| Crystal | Space group | Theory | avg. Im ε_inter for λ from 800 to 2500 nm |
|---|---|---|---|
| La5Sn2N2 | P4/mmm | r²SCAN+rVV10 | 10 |
| Sc3Zr3CuTe2 | P-62m | DFT (r2SCAN) | 29 |
| Fe2CoPd3 | Cmmm | DFT (r2SCAN) | 29 |
| Pd12In3Bi | P4/mmm | DFT (r2SCAN) | 39 |